r2SCAN run on WMo₂ in #65 finished: average volume per atom = 15.7 Å^3/atom
r2SCAN run on Mn in #166, at 10 GPa finished: unit cell dimension a = 2.433 angstrom, cell parameter along the c axis = 17.75 angstrom, volumetric mass density = 9.025 g/cm^3, nearest-neighbor distance averaged over all atoms = 2.419 angstrom, shortest center-to-vertex distance in the Mn coordination polyhedron = 2.419 angstrom, maximum first-shell bond length around manganese = 2.433 angstrom [expt.: Mn (I-43m) at ambient pressure: density = 7.4 g/cm³ (293 K)]
HSE06 run on AuAgIn₃Sn in #25, at 4.5 GPa finished: lowest optical-branch frequency at the BZ center (negative for an imaginary mode) = 51.92 cm-1
PET-MAD-S 1.6 (machine-learned potential) run on Sr₃MgN in #221 (remark: without LO-TO splitting) finished: highest-frequency Γ mode without LO–TO splitting = 202 cm-1
r2SCAN run on shcherbinaite (V₂O₅) (remark: doubtful: two programs disagree under PBEsol) finished: εs = 16.6 [expt.: static permittivity = 14]
PBEsol run on YCu₄Zn₂ in #139, +0.75% biaxial strain in the (001) plane finished: lowest optical-branch frequency at the BZ center (negative for an imaginary mode) = 100.0 cm-1
PBEsol run on K2CaSn2S4 in C2/m, +2.4% biaxial strain in the (100) plane finished: lowest optical-branch frequency at the BZ center (negative for an imaginary mode) = 28.23 cm-1
r2SCAN run on NaS in #2 finished: εs = 6.2